Task: estimate the r²SCAN+rVV10 result for Ni incorporated on the Cu sublattice (Ni_Cu) (site 4 of 5) in CoCu₇ (space group P2/m) (site fraction 1/28) (remark: doubtful: it includes the strain energy of another functional's geometry).
Answer: ΔE_sub -0.02 eV

Q: What does DFT-PBEsol give for HoCo₂Si₂ (space group I4/mmm)?
A: The volume is 14.1 A^3/atom.

Task: estimate the SevenNet-l3i5 (machine-learned potential) result for Y2Sc6Sb7As (space group Imm2).
Answer: transverse acoustic velocity v_T in polycrystalline form 2.165 km/s and elastic Debye temperature θ_D 243.3 K

Task: estimate the HSEsol result for Pb substituting for Al (site 1 of 2) in In4Al2P3As3 (space group P3m1) (1 in 8).
Answer: calculated HOMO-LUMO gap 0.000 eV

Q: What does OFR2 give for Be substituting for B (5-fold site) in MgB4 (space group Pnma) (1 in 32) (remark: doubtful)?
A: The ΔE_sub is 1.55 eV.

Task: estimate the DFT-PBEsol result for Ca₄Cu₃NiSi₈ (space group C2/m).
Answer: ρ 3.738 g/cc, average distance from each atom to its closest neighbor 2.503 Å, length of lattice vector a 22.62 Å, lattice constant b 3.873 Å, c-axis lattice parameter 6.734 Å and β (conventional cell) 107.2 degrees

Q: What does HSE12s give for a (110) slab of Mg₃BN₃ (space group P4/mmm) (thickness t = 6.5 Å)?
A: The calculated lowest direct bandgap is 2.149 eV.

Task: estimate the DFT-r2SCAN result for Zr₅TiGa₂C₂ (space group Amm2).
Answer: volume 17.2 A^3/atom

Task: estimate the DFT-r2SCAN result for a (110)-cut slab of Sr₅MgIn₄ (around 9 angstroms thick, outermost indium swapped out for aluminum).
Answer: work function 3.13 eV

Q: What does SOGGA give for CaHgO₂ (space group P6₃/mmc)?
A: The average electron effective mass is 0.56 mₑ.

Task: estimate the DFT-r2SCAN result for Se incorporated on the S sublattice (Se_S) (site 2 of 3) in Ag₃PS₄ (space group Pmn2₁) (site fraction 1/16).
Answer: length of lattice vector a 7.637 Å, lattice constant b 6.950 Å, c-axis lattice parameter 6.469 Å, mean dopant–nearest-neighbour distance 2.211 Å and atomic volume change ΔΩ/Ω_0 0.123 %

Q: What does DFT (LDA) give for Sc₄AgZn₂Al (space group R3̄m)?
A: The density of states N(E) averaged over approximately E_F ± 0.2 eV is 0.818 states/eV per atom.

Q: What does DFT-r2SCAN give for P incorporated on the S sublattice (P_S) (next to 1 Ag, 1 In and 2 Sb) in AgInSbS₄ (space group Imma) (site fraction 1/16)?
A: The length of lattice vector a is 7.623 Å, the lattice constant b is 7.701 Å, the c-axis lattice parameter is 11.02 Å, the avg. dopant–NN distance (4 neighbors) is 2.544 Å and the atomic volume change ΔΩ/Ω_0 is -0.401 %.

Q: What does PET-OMAD-S (machine-learned potential) give for a (101) slab of α-CuAlBr₄ (space group P4̄2c) (thickness t = 5.0 Å)?
A: The surface formation energy is 0.08 J/m2.

Task: estimate the DFT-r2SCAN result for a (100) slab of V₂MoO₆ (space group P4₂/mnm) (thickness t = 4.7 Å).
Answer: valence band maximum below the vacuum level 5.46 eV

Q: What does DFT-r2SCAN give for a neutral H interstitial (Hᵢ) in BaPdSbO₆ (space group P312) (27 atoms per supercell, pure elements as reference)?
A: The E_form is -2.12 eV.

Task: estimate the DFT (LDA) result for the (10-10) surface of MoVC2 (space group P-3m1) (9.9 Å film).
Answer: surface formation energy 2.40 J/m2

Task: estimate the DFT-r2SCAN result for Mn2FeNi (space group I-4m2).
Answer: magnetic moment 2.69 μB/atom

Task: estimate the r²SCAN+rVV10 result for Ti2Co2In (space group P4/mbm).
Answer: density of states N(E) averaged over approximately E_F ± 0.2 eV 0.738 states/eV per atom

Q: What does SevenNet-l3i5+D3(BJ) (machine-learned potential) give for Mg₃BeTe₄ (space group P4̄3m)?
A: The ω_max(Γ) of the simulation cell is 352.5 cm⁻¹ and the mixing enthalpy with respect to F4̄3m BeTe and F4̄3m MgTe is 28.11 meV per atom.

Task: estimate the DFT-r2SCAN result for Ti incorporated on the Sb sublattice (Ti_Sb) in a sheet of SbBO₃ (site fraction 1/6).
Answer: total spin moment per cell 1 Bohr magnetons and largest atomic spin magnetic moment 0.642 Bohr magnetons

Q: What does DFT-HSE06 give for a (001) slab of Ta₂Nb₂Ru (space group I4/mmm) (thickness t = 16.3 Å)?
A: The work function is 4.16 eV.

Q: What does DFT-HSE06 give for neutral interstitial Lu (Luᵢ) in LuF₃ (space group Pm3̄m) (supercell of 32 atoms)?
A: The calculated largest energy gap near the Fermi level is 5.412 eV, the calculated HOMO-LUMO gap is 1.189 eV and the total spin moment per cell is 1 Bohr magnetons.

Task: estimate the DFT (LDA) result for a (110) slab of PbCO₂Cl (space group C2/m) (thickness t = 4.1 Å).
Answer: valence band maximum below the vacuum level 7.10 eV

Q: What does SOGGA give for YbNiGa (space group Pnma) (remark: 4f levels left out)?
A: The calculated E_gap is 0.00 eV.

Q: What does DFT (LDA) give for Mg₃Y₃IrAgCu (space group P3)?
A: The density of states N(E) averaged over approximately E_F ± 0.4 eV is 0.766 states/eV per atom.

Task: estimate the TM result for Au substituting for Al in Ta4AlC3 (space group P63/mmc) (25% Au).
Answer: density of states N(E) averaged over approximately E_F ± 0.4 eV 0.319 states/eV per atom

Q: What does BEEF-vdW give for RuCuAl2 (space group Fm-3m) (remark: doubtful: it includes the strain energy of another functional's geometry)?
A: The formation energy from the elements is -0.43 eV atom⁻¹.

Task: estimate the DFT-PBEsol result for Zn incorporated on the Mg sublattice (Zn_Mg) in Mg₂Pt₉Ni (space group P4/mmm) (site fraction 1/8) (remark: doubtful).
Answer: total spin moment per cell 0.016 Bohr magnetons

Q: What does GLLB-SC give for BeCdZnTe3 (space group P3m1)?
A: The average electron effective mass is 0.13 mₑ.

Q: What does DFT-r2SCAN give for HfV₂H₄ (space group I4₁/a)?
A: The length of lattice vector a is 5.393 Å and the c-axis lattice parameter is 7.795 Å.

Q: What does r²SCAN-L give for a (100) slab of MgZn₂SSe₂ (space group I4̄m2) (thickness t = 7.9 Å)?
A: The valence band maximum below the vacuum level is 6.05 eV.